[PET-OMat-S (machine-learned potential)] S₅Se₂Sn₇ (No. 166): lowest optical phonon at the zone centre (negative if imaginary) = -44.90 cm⁻¹